We ran PBEsol on NiPtBr6 (space group R-3) (remark: not the ground state) and found that its ΔHf is -0.4 eV atom⁻¹.
We ran r2SCAN+SOC on Ca4Cu3AuGa2 (space group Cm) (+1% biaxial strain in the (001) plane) and found that its density of states within about 0.2 eV of the Fermi energy is 0.460 states/eV per atom, its strain energy per atom is 1.612 meV/atom and its mean in-plane normal stress in the tension-positive convention is 1.163 GPa.
We ran PBEsol on NiCuAg3 (space group Cm) (at 8 GPa) and found that its min. optical phonon freq. at Γ (imag. as negative) is 120.8 cm^-1.
When Hf2ZrGa3 (space group Cmmm) is calculated with PET-OMat-S (machine-learned potential), the isotropic shear modulus μ (Hill approximation) is 51.43 GPa, the E_Hill is 133.2 GPa, the ν (Hill average) is 0.295, the polycrystalline P-wave velocity is 4.250 km/s, the speed of sound (shear waves, polycrystal) is 2.290 km/s and the elastic-constant Debye temperature TD is 287.5 K.
When γ′-Co4N is calculated with LAK, the ΔHf is 0.1 eV atom⁻¹.
When CaCd7O8 (space group P3m1) is calculated with SevenNet-l3i5 (machine-learned potential), the min. optical phonon freq. at Γ (imag. as negative) is 54.64 cm^-1.
When MnFe2In (space group Fm-3m) is calculated with HSE06 (remark: doubtful: it includes the strain energy of another functional's geometry), the ΔHf is 0.6 eV atom⁻¹.
When Hf2Mo2C3N (space group Pmmm) is calculated with LDA, the volume is 11 Å³ per atom.